First-principles data

The reaction Si-Si + H2 → Si-H + H-Si of one molecule with one Si-Si bond in hydrogenated amorphous silicon, with 10% H (modelled as H12Si108) (at one 2.43 Å bond picked for a low product, with the attacked Si bonded to 4 Si, and the leaving Si to 4 Si at angles of 62°, 91° and 119° to the bond, before the molecule comes) was studied in r2SCAN+rVV10 (remark: a learned potential made the glass), where its q_Bader(attacked Si) equals -0.12 e and its leaving Si Bader charge equals -0.11 e.
The reaction Si-C + HF → Si-F + H-C of one molecule with one Si-C bond in amorphous SiOCN with 11% H (modelled as Si40O40N18C10H14) (at one 1.98 Å bond picked for a low product, with the attacked Si bonded to 3 O and 1 C, and the leaving C to 2 H and 2 Si at angles of 101°, 102° and 140° to the bond, at the transition state) was studied in r2SCAN+rVV10 (remark: the glass is a bond-switching model), where its q_Bader(attacked Si) equals 3.09 e, its leaving C Bader charge equals -1.38 e, its atoms-in-molecules (AIM) net charge of the molecule's fluorine equals -0.80 e and its AIM charge on the hydrogen atom being transferred equals 0.60 e.
Within r2SCAN+rVV10, the reaction Si-CH3 + HF → Si-F + CH4 of one molecule with one Si-CH3 bond in organosilicate glass (SiCOH) with two methyl groups to three Si (modelled as Si27C18O45H54) (at one 1.83 Å bond picked for a low transition state, with the attacked Si bonded to 3 O and 1 C, and the leaving C to 3 H and 1 Si at angles of 110°, 111° and 113° to the bond, with the molecule beside it, before it reacts) (remark: the glass is a bond-switching model) is found to have a q_Bader(attacked Si) of 3.15 e, a leaving C Bader charge of -0.76 e, an atoms-in-molecules (AIM) net charge of the molecule's fluorine of -0.80 e and an AIM charge on the hydrogen atom being transferred of 0.75 e.
The reaction Si-H + HF → Si-F + H2 of one molecule with one Si-H bond in hydrogenated amorphous silicon-carbon alloy (a-SiC:H) with 42 at.% H (model composition Si40C44H60) (at one 1.49 Å bond picked as typical, with the attacked Si bonded to 2 H and 2 C, and the leaving H to 1 Si, before the molecule comes) was studied in r2SCAN+rVV10 (remark: the glass is a bond-switching model), where its q_Bader(attacked Si) equals 2.69 e and its leaving H Bader charge equals -0.68 e.
Within r2SCAN+rVV10, the reaction Si-O + HF → Si-F + H-O of one molecule with one Si-O bond in borosilicate glass (BSG) with 4 B atoms per 15 Si atoms (Si30B8O72 cell) (at one 1.62 Å bond picked for a low transition state, with the attacked Si bonded to 4 O, and the leaving O to 2 Si at an angle of 130° to the bond, with the molecule beside it, before it reacts) (remark: the glass is a bond-switching model) is found to have a q_Bader(attacked Si) of 3.26 e, a leaving O Bader charge of -1.64 e, an atoms-in-molecules (AIM) net charge of the molecule's fluorine of -0.80 e and an AIM charge on the hydrogen atom being transferred of 0.75 e.
Within r2SCAN+rVV10, the reaction Si-N + NH3 → Si-NH2 + H-N of one molecule with one Si-N bond in glassy Si3N4 (at one 1.74 Å bond picked as typical, with the attacked Si bonded to 4 N, and the leaving N to 3 Si at angles of 109° and 130° to the bond, at the transition state) (remark: a learned potential made the glass; the attacked bond doesn't fully break; a higher saddle may lie on the way) is found to have a q_Bader(attacked Si) of 3.10 e, a leaving N Bader charge of -2.16 e, an atoms-in-molecules (AIM) net charge of the molecule's nitrogen of -1.62 e and an AIM charge on the hydrogen atom being transferred of 0.49 e.
Within r2SCAN+rVV10, the reaction Si-O + HBr → Si-Br + H-O of one molecule with one Si-O bond in OSG network (SiCOH) of composition Si32C16O48H32 whose bridging units are 25% CH2 (at one 1.6 Å bond picked as typical, with the attacked Si bonded to 4 O, and the leaving O to 2 Si at an angle of 158° to the bond, at the transition state) (remark: the glass is a bond-switching model; the attacked bond doesn't fully break) is found to have a q_Bader(attacked Si) of 3.25 e, a leaving O Bader charge of -1.55 e, an atoms-in-molecules (AIM) net charge of the molecule's bromine of -0.77 e and an AIM charge on the hydrogen atom being transferred of 0.68 e.
The reaction Si-F + H2O → Si-OH + HF of one molecule with one Si-F bond in FSG (SiOF) with 7 at.% F (modeled as Si36F8O68) (at one 1.58 Å bond picked as typical, with the attacked Si bonded to F at 1.58, O at 1.60, O at 1.62 and O at 1.62 Å, and the leaving F to 1 Si, with the molecule beside it, before it reacts) was studied in r2SCAN+rVV10 (remark: the glass is a bond-switching model), where its q_Bader(attacked Si) equals 3.28 e, its leaving F Bader charge equals -0.84 e, its atoms-in-molecules (AIM) net charge of the molecule's oxygen equals -1.22 e and its AIM charge on the hydrogen atom being transferred equals 0.61 e.
Within r2SCAN+rVV10, the reaction Si-H + NH3 → Si-NH2 + H2 of one molecule with one Si-H bond in amorphous hydrogenated silicon carbonitride (a-SiCN:H) containing 21 at.% hydrogen (Si46N32C26H28 model) (at one 1.48 Å bond picked as typical, with the attacked Si bonded to 1 H, 1 N and 2 C, and the leaving H to 1 Si, at the transition state) (remark: the glass is a bond-switching model) is found to have a q_Bader(attacked Si) of 2.82 e, a leaving H Bader charge of -0.40 e, an atoms-in-molecules (AIM) net charge of the molecule's nitrogen of -1.52 e and an AIM charge on the hydrogen atom being transferred of 0.27 e.
Within r2SCAN+rVV10, the reaction Si-N + H2O → Si-OH + H-N of one molecule with one Si-N bond in glassy Hf2Si2O5N2 (at one 1.69 Å bond picked as typical, with the attacked Si bonded to 2 O and 2 N, and the leaving N to 3 Si at angles of 120° and 151° to the bond, with the molecule beside it, before it reacts) (remark: a learned potential made the glass; other bonds change too) is found to have a q_Bader(attacked Si) of 3.16 e, a leaving N Bader charge of -2.33 e, an atoms-in-molecules (AIM) net charge of the molecule's oxygen of -1.31 e and an AIM charge on the hydrogen atom being transferred of 0.64 e.
Within r2SCAN+rVV10, the reaction Si-N + HF → Si-F + H-N of one molecule with one Si-N bond in amorphous hydrogenated silicon carbonitride (a-SiCN:H) containing 39 at.% hydrogen (Si36N22C28H54 model) (at one 1.76 Å bond picked for a low transition state, with the attacked Si bonded to 1 H, 1 N and 2 C, and the leaving N to 3 Si at angles of 106° and 117° to the bond, in the product) (remark: the glass is a bond-switching model) is found to have a q_Bader(attacked Si) of 2.87 e, a leaving N Bader charge of -1.96 e, an atoms-in-molecules (AIM) net charge of the molecule's fluorine of -0.87 e and an AIM charge on the hydrogen atom being transferred of 0.42 e.
The reaction Si-H + HF → Si-F + H2 of one molecule with one Si-H bond in Si-rich a-SiN:H with 13 at.% H (Si52N56H16 model) (at one 1.48 Å bond picked as typical, with the attacked Si bonded to 1 H, 2 N and 1 Si, and the leaving H to 1 Si, in the product) was studied in r2SCAN+rVV10 (remark: the glass is a bond-switching model), where its q_Bader(attacked Si) equals 1.95 e and its atoms-in-molecules (AIM) net charge of the molecule's fluorine equals -0.88 e.
Within r2SCAN+rVV10, the reaction Si-O + H2O → Si-OH + H-O of one molecule with one Si-O bond in glassy SiO2 (at one 1.63 Å bond picked for a low transition state, with the attacked Si bonded to 4 O, and the leaving O to 2 Si at an angle of 117° to the bond, in the product) (remark: a learned potential made the glass; the attacked bond doesn't fully break) is found to have a q_Bader(attacked Si) of 3.25 e, a leaving O Bader charge of -1.52 e, an atoms-in-molecules (AIM) net charge of the molecule's oxygen of -1.43 e and an AIM charge on the hydrogen atom being transferred of 0.71 e.
The reaction Si-O + NH3 → Si-NH2 + H-O of one molecule with one Si-O bond in glassy Al2SiO5 (at one 1.66 Å bond picked as typical, with the attacked Si bonded to 4 O, and the leaving O to 1 Si and 2 Al at angles of 106° and 116° to the bond, in the product) was studied in r2SCAN+rVV10 (remark: a learned potential made the glass; other bonds change too; the attacked bond doesn't fully break), where its q_Bader(attacked Si) equals 3.22 e, its leaving O Bader charge equals -1.52 e, its atoms-in-molecules (AIM) net charge of the molecule's nitrogen equals -1.68 e and its AIM charge on the hydrogen atom being transferred equals 0.67 e.
The reaction Si-O + HBr → Si-Br + H-O of one molecule with one Si-O bond in amorphous phosphosilicate with a 1:8 phosphorus-to-silicon atom ratio (represented by Si32P4O74) (at one 1.61 Å bond picked as typical, with the attacked Si bonded to 4 O, and the leaving O to 2 Si at an angle of 162° to the bond, at the transition state) was studied in r2SCAN+rVV10 (remark: the glass is a bond-switching model; the attacked bond doesn't fully break), where its q_Bader(attacked Si) equals 3.16 e, its leaving O Bader charge equals -1.50 e, its atoms-in-molecules (AIM) net charge of the molecule's bromine equals -0.68 e and its AIM charge on the hydrogen atom being transferred equals 0.67 e.
The reaction Si-O + HBr → Si-Br + H-O of one molecule with one Si-O bond in organosilicate glass (SiCOH) with one methyl group to each Si (modelled as Si22C22O33H66) (at one 1.64 Å bond picked for a low transition state, with the attacked Si bonded to O at 1.61, O at 1.64, O at 1.64 and C at 1.84 Å, and the leaving O to 2 Si at an angle of 127° to the bond, in the product) was studied in r2SCAN+rVV10 (remark: the glass is a bond-switching model), where its q_Bader(attacked Si) equals 3.01 e, its leaving O Bader charge equals -1.46 e, its atoms-in-molecules (AIM) net charge of the molecule's bromine equals -0.71 e and its AIM charge on the hydrogen atom being transferred equals 0.63 e.
The reaction Si-N + HF → Si-F + H-N of one molecule with one Si-N bond in amorphous Si44N62H26 (a model of SiN:H at 20 at.% H concentration) (at one 1.78 Å bond picked for a low transition state, with the attacked Si bonded to 4 N, and the leaving N to 1 H and 2 Si at angles of 112° and 133° to the bond, at the transition state) was studied in r2SCAN+rVV10 (remark: the glass is a bond-switching model; the highest of 2 saddles; the attacked bond doesn't fully break; a higher saddle may lie on the way), where its q_Bader(attacked Si) equals 3.01 e, its leaving N Bader charge equals -1.74 e, its atoms-in-molecules (AIM) net charge of the molecule's fluorine equals -0.82 e and its AIM charge on the hydrogen atom being transferred equals 0.54 e.
Within r2SCAN+rVV10, the reaction Si-C + H2 → Si-H + H-C of one molecule with one Si-C bond in amorphous Si28B24N54C8H10 cell representing SiBCN with 8 at.% H (at one 1.96 Å bond picked as typical, with the attacked Si bonded to 3 N and 1 C, and the leaving C to 1 B and 3 Si at angles of 80°, 108° and 134° to the bond, with the molecule beside it, before it reacts) (remark: the glass is a bond-switching model) is found to have a q_Bader(attacked Si) of 3.00 e, a leaving C Bader charge of -2.65 e, a Bader charge q of the attacking H from the incoming molecule of -0.09 e and an AIM charge on the hydrogen atom being transferred of -0.06 e.
Within r2SCAN+rVV10, the reaction Si-O + H2O → Si-OH + H-O of one molecule with one Si-O bond in amorphous La2Si2O7 (at one 1.59 Å bond picked for a low transition state, with the attacked Si bonded to 4 O, and the leaving O to 1 Si and 2 La at angles of 105° and 141° to the bond, at the transition state) (remark: a learned potential made the glass; other bonds change too; the attacked bond doesn't fully break; a higher saddle may lie on the way) is found to have a q_Bader(attacked Si) of 3.22 e, a leaving O Bader charge of -1.49 e, an atoms-in-molecules (AIM) net charge of the molecule's oxygen of -1.35 e and an AIM charge on the hydrogen atom being transferred of 0.66 e.
Within r2SCAN+rVV10, the reaction Si-O + H2 → Si-H + H-O of one molecule with one Si-O bond in organosilicate glass (SiCOH) with one methyl group to three Si (modelled as Si30C10O55H30) (at one 1.63 Å bond picked for a low transition state, with the attacked Si bonded to 4 O, and the leaving O to 2 Si at an angle of 126° to the bond, before the molecule comes) (remark: the glass is a bond-switching model) is found to have a q_Bader(attacked Si) of 3.26 e and a leaving O Bader charge of -1.63 e.
Within r2SCAN+rVV10, the reaction Si-O + NH3 → Si-NH2 + H-O of one molecule with one Si-O bond in SiOₓ (amorphous, x = 1.75, cell formula Si40O70) (at one 1.63 Å bond picked for a low transition state, with the attacked Si bonded to 4 O, and the leaving O to 2 Si at an angle of 137° to the bond, with the molecule beside it, before it reacts) (remark: the glass is a bond-switching model) is found to have a q_Bader(attacked Si) of 3.26 e, a leaving O Bader charge of -1.62 e, an atoms-in-molecules (AIM) net charge of the molecule's nitrogen of -1.39 e and an AIM charge on the hydrogen atom being transferred of 0.49 e.
The reaction Si-O + H2O → Si-OH + H-O of one molecule with one Si-O bond in borophosphosilicate glass with a 3:2:14 molar ratio of boron to phosphorus to silicon (model composition Si28B6P4O75) (at one 1.64 Å bond picked as typical, with the attacked Si bonded to 4 O, and the leaving O to 2 Si at an angle of 128° to the bond, before the molecule comes) was studied in r2SCAN+rVV10 (remark: the glass is a bond-switching model), where its q_Bader(attacked Si) equals 3.28 e and its leaving O Bader charge equals -1.63 e.
Within r2SCAN+rVV10, the reaction Si-O + H2O → Si-OH + H-O of one molecule with one Si-O bond in glassy HfSiO4 (at one 1.62 Å bond picked as typical, with the attacked Si bonded to 4 O, and the leaving O to 2 Si at an angle of 133° to the bond, before the molecule comes) (remark: a learned potential made the glass) is found to have a q_Bader(attacked Si) of 3.25 e and a leaving O Bader charge of -1.62 e.